First-principles data

When a 3C-silver(111) slab (21.1 Å film) is calculated with PBE, the density of states N(E) averaged over approximately EF ± 0.2 eV is 0.285 states/eV per atom.